Sb4Se5Te (Cm, no. 8) | LC-ωPBE | computed min. direct gap 3.664 eV
elpasolite Br6Cs2InNa | GGA-PBEsol | computed min. direct gap 1.874 eV
AlAs4B2Ga (Cm, no. 8), at the lattice parameters of GaAlB2P4 | r2SCAN meta-GGA | computed min. direct gap 0.955 eV
HfZrRh2As2 (R3m), on the lattice of HfZrRh2Sb2 | HSEsol | computed min. direct gap 0.606 eV
AuRhS2 (R-3m) | r2SCAN meta-GGA | computed min. direct gap 1.381 eV
AlBGa2N4 (P-42m, no. 111), -0.75% (001) biaxial strain | DD-r2SCANH | computed min. direct gap 4.796 eV
AlAs2Ga2P (P3m1, no. 156), -0.75% (0001) biaxial strain | GW (G0W0 from r2SCAN) | computed min. direct gap 2.283 eV
Cd5STe4 (I-4m2) | LAK | computed min. direct gap 1.065 eV
GeS2 (I-42d) | HISS | computed min. direct gap 4.595 eV
Al2As3Ga2P (Pmm2, no. 25) | DFT-LDA | computed min. direct gap 1.222 eV
AlNaS4Zn2 (I-42m, no. 121) | DSH | computed min. direct gap 4.465 eV
SSeTe2Zn4 (R3m, no. 160) | r2SCAN+SOC | computed min. direct gap 0.628 eV